Simulation summary

GGA-PBE gives rhombohedral GaO3Sc (space group R-3, no. 148) a hole effective mass (harmonic mean over directions) of 1.562 m₀.
rev-vdW-DF2 predicts that orthorhombic NaO4VZn (space group Cmcm, no. 63) (remark: doubtful) has a hole effective mass (harmonic mean over directions) of 2.977 m₀.
GLLB-SC predicts that hexagonal GeInNaS4 (space group P63, no. 173) (8 GPa) (remark: doubtful) has a hole effective mass (harmonic mean over directions) of 1.341 m₀.
GGA-PBEsol predicts that tetragonal HgS2Se2SiZn (space group P-4, no. 81) ((110) plane strained biaxially by -3%) (remark: doubtful) has a hole effective mass (harmonic mean over directions) of 0.559 m₀.
LDA gives orthorhombic CrO6RbV (space group Imma, no. 74) a hole effective mass (harmonic mean over directions) of 0.868 m₀.
GGA-PBEsol gives monoclinic C3K2La2O12Si (space group Pm, no. 6) (+2.25% biaxial strain parallel to (001), zero out-of-plane strain) (remark: doubtful) a hole effective mass (harmonic mean over directions) of 2.463 m₀.
GGA-PBE gives monoclinic MgO8Zn7 (space group Pm, no. 6) (+1.6% biaxial strain parallel to (010), zero out-of-plane strain) a hole effective mass (harmonic mean over directions) of 0.503 m₀, a strain energy per atom of 5.007 meV/atom and a direction-averaged in-plane stress σip (positive for tension) of 4.236 GPa.
GGA-PBE predicts that monoclinic O8Si3Sn (space group C2/m, no. 12) has a hole effective mass (harmonic mean over directions) of 1.377 m₀.
r²SCAN predicts that hexagonal GeO4Si (space group P63mc, no. 186) (remark: doubtful) has a hole effective mass (harmonic mean over directions) of 1.847 m₀.
GGA-PBEsol predicts that monoclinic ClO8Pb2Se2V (space group P21, no. 4) (remark: doubtful) has a hole effective mass (harmonic mean over directions) of 5.362 m₀.
r²SCAN gives monoclinic Al2As3Ga2P (space group Cm, no. 8) a hole effective mass (harmonic mean over directions) of 0.216 m₀.
GGA-PBEsol gives brookite O2Ti (space group Pbca, no. 61) (+1.6% biaxial strain parallel to (010), zero out-of-plane strain) a hole effective mass (harmonic mean over directions) of 1.551 m₀, a strain energy per atom of 7.021 meV/atom and a direction-averaged in-plane stress σip (positive for tension) of 6.817 GPa. In the lab, unstrained O2Ti (anatase, I41/amd) shows a hole mass of 0.8 m_e (298 K).
PBE+D3(BJ) predicts that 3R-MoSSe (space group R3m) has a hole effective mass (harmonic mean over directions) of 0.765 m₀.
vdW-DF-C09 gives orthorhombic MoO6W (space group Amm2, no. 38) ([010], [001] shear strain component = +1.12%) (remark: doubtful) a hole effective mass (harmonic mean over directions) of 1.579 m₀.
GGA-PBE gives monoclinic GeN2OSi (space group P21, no. 4) ((100) plane strained biaxially by +1.5%) (remark: doubtful) a hole effective mass (harmonic mean over directions) of 7.201 m₀.
GGA-PBEsol predicts that hexagonal CsLiO (space group P63/mmc, no. 194) has a hole effective mass (harmonic mean over directions) of 0.766 m₀.
LDA predicts that monoclinic SSeSn (space group Cm, no. 8) (+2% biaxial strain parallel to (001), zero out-of-plane strain) (remark: doubtful) has a hole effective mass (harmonic mean over directions) of 0.443 m₀.
WC gives cubic NbO3Rb (space group Pm-3m, no. 221) (remark: doubtful) a hole effective mass (harmonic mean over directions) of 1.420 m₀.
GGA-PBEsol predicts that anti-Ruddlesden–Popper As2Ca4O (space group I4/mmm, no. 139) (+2% [001] uniaxial strain) has a hole effective mass (harmonic mean over directions) of 0.301 m₀, a strain energy per atom of 2.663 meV/atom and a uniaxial stress σ (positive in tension) of 1.967 GPa.
WC predicts that monoclinic CNaO2 (space group P21/c, no. 14) (under uniaxial strain of +1% in the [010] direction, other dimensions fixed) (remark: doubtful) has a hole effective mass (harmonic mean over directions) of 5.715 m₀.
GGA-PBE gives trigonal Hg2MgS2Se (space group P3m1, no. 156) (remark: doubtful: the gap is so narrow that the bands may be inverted) a hole effective mass (harmonic mean over directions) of 0.095 m₀.
r²SCAN gives orthorhombic Ge2Si (space group Imma, no. 74) ([001], [100] shear strain component = +1.5%) a hole effective mass (harmonic mean over directions) of 0.131 m₀, a strain energy per atom of 1.096 meV/atom and a shear stress τ of 1.094 GPa.
GGA-PBEsol gives tetragonal K3O8Ta (space group I-42m, no. 121) (remark: doubtful) a hole effective mass (harmonic mean over directions) of 3.705 m₀.
SCAN gives rhombohedral Cd3SeTe3Zn (space group R3m, no. 160) (1 GPa) a hole effective mass (harmonic mean over directions) of 0.211 m₀.